First-principles data

According to r2SCAN, an interstitial Mn solute atom in hydrogenated amorphous silicon carbonitride SiCN:H (39% H) (charge +2 e, most stable site in each amorphous cell, cell-averaged) (remark: the glass is a bond-switching model) has a Q_B(Mn) of 1.34 e and a total magnetic moment of 5 μB.

According to LAK on r2SCAN geometries, a Ga atom (bonded to 4 O; 3.24 Å from the defect) at interstitial H (charge +1; as a hydroxyl; nearest metals Ga at 2.4 Å, Ga at 2.6 Å, Ga at 2.9 Å, Ga at 2.9 Å and In at 3.1 Å) in amorphous InGaO_x (In/Ga = 1/5) (remark: such values missed their lab check; a learned potential made the glass; includes a lasting rearrangement of the glass) has a ⁷¹Ga quadrupolar coupling constant C_Q of 18.7 MHz.